First-principles data

According to DFT-r2SCAN, the (111) surface plane of TiSrO₃ (Pm3̄m) (cubic perovskite structure, 15.8 Å slab, with a stepped cut in a cell of 5.52 × 9.57 Å) (remark: in r2SCAN the structure is unstable, or nearly so, even before it's strained; may depend on the slab's thickness; may be a surface state) has an E_vac − E_HOMO of 6.19 eV.
According to rev-vdW-DF2, the elementary step cyclo[CH₂CH₂CH₂CH₂CH₂CH₂]* → cyclo[CH₂CH₂CH₂CH₂CH₂CH]* + H* on Si-terminated C49 TiSi₂(021), axes a < c < b (remark: this method missed its lab check) has an energy barrier for the surface reaction from the adsorbed initial state of 1.40 eV and a transition-state energy referenced to the vapor-phase reactant of 1.00 eV.
According to DD-r²SCAN, a N_O center in hafnon (HfSiO₄) (spin state with total moment 1 μB for defect charge +2 and 0 μB for defect charge +1, metastable form of the defect at charge +2) (remark: one charge is never the lowest (negative U); the same atoms are lower as another defect; the spin is unsure; such values missed their lab check) has an emission linewidth at 0 K for electron capture by the +2 charge state of 0.64 eV.
According to rev-vdW-DF2//r²SCAN+rVV10, Si₂Cl₆ adsorbed on a bare In₀.₅Ga₀.₅As(110) slab (coverage 0.69 per nm², reacted: split into Si2Cl5 (on As) and Cl (on Ga), 1 Si-Cl bond opened) (remark: the same calculation in r2SCAN+rVV10 missed its lab check; the alloy is an ordered stand-in; other products may be lower) has a ΔE_ads, reactive, from the gas phase (exothermic < 0) of -1.20 eV.
According to RPBE on rescaled r²SCAN geometries, a Cᵢ center in NbN (P6̄m2) (most stable, C replaces an N atom and kicks it out, 1 N around C, host N displaced off lattice sites, C chemical potential from bulk diamond) (remark: not checked against measurements) has a dissolution energy neglecting zero-point vibrations of 4.79 eV.
According to HSE06 on r²SCAN+rVV10 geometries, wurtzite Al0.67Sc0.33N with Y on 16.7% of the cation sites ((0001) film at 0% biaxial strain, one quasi-random Al24Sc16Y8N48 cell, lowest unconstrained path found for polarization reversal in 48 formula units) (remark: not checked against measurements) has an activation barrier for ferroelectric switching of 43.1 meV per formula unit.
According to r²SCAN+rVV10//rev-vdW-DF2, atomic H coadsorbed with 5.0 preadsorbed CH₃C per nm² on Ir(111) (simulation cell of 1.61 nm² in the surface plane) (remark: the same calculation in rev-vdW-DF2 missed its lab check on clean surfaces) has a formation energy referenced to gas-phase H₂ of -0.56 eV.
According to r²SCAN+rVV10//rev-vdW-DF2, the reaction MoH2Cp2* + O* → MoH2(Cp)* + cyclo[CH(O)CHCHCHCH]* on Mo(111) (remark: this method puts whole depositions too far uphill; an adsorbate's ring lies on the surface, and has nearly left its metal) has a reaction energy E_rxn, non-interacting separate adsorbates of 0.94 eV.
At the HISS level, Cr on Sn's site in rutile SnO2 (P42/mnm) (net spin 1 μB at charge +1 and 2 μB at charge 0) (remark: the spin is unsure) shows a configuration coordinate displacement ΔQ for the +1/0 transition of 2.46 amu^½ Å and a ΔR_max between charge states +1 and 0 of 0.13 Å.
At the r²SCAN+rVV10 level, polar orthorhombic (Pca21) ZrO2 with V on 3.12% of the cation sites and N on 1.56% of the anion sites (stress-free, one quasi-random Zr31VO63N cell, uniform polarization reversal with oxygen crossing the cation planes, through Pbcm) shows a transition-state cell volume normalised by the number of cation sites of 32.91 Å3 and a calculated band gap E_g (at the transition state) of 2.5 eV.
At the r²SCAN+rVV10 level, a free-standing (111) slab of monoclinic (P21/c) ZrO₂ with 6 cation layers (adsorbate-free, 1 Sr substituted for Zr and 1 O removed per 49 Å² cell, Sr at the film center) (remark: not checked against measurements) shows a dopant-induced mean bond-vector change of cation layer 1 (counted from each surface and averaged over both faces) of 0.05 Å, a dopant-induced mean bond-vector change of cation layer 2 (counted from each surface and averaged over both faces) of 0.10 Å and a dopant-induced mean bond-vector change of cation layer 3 (counted from each surface and averaged over both faces) of 0.33 Å.
At the LAK on r²SCAN geometries level, a Ga atom (bonded to 5 O; 3.89 Å from the defect) at interstitial H (charge -1; as H on metal; nearest metals Ga at 1.6 Å, Zn at 1.9 Å, Ga at 3.0 Å, Ga at 3.2 Å and Ga at 3.2 Å) in a-Ga-Zn-O (cation ratio Ga:Zn = 5:1) (remark: such values missed their lab check; a learned potential made the glass; usually not the lowest form at this charge) shows a gallium-71 quadrupolar coupling C_Q of -21.2 MHz.